Simulation summary

formula & symmetry & method & bulk modulus [GPa] \\
\hline
Y2S2Te & Immm & DFT (r2SCAN) & 51 \\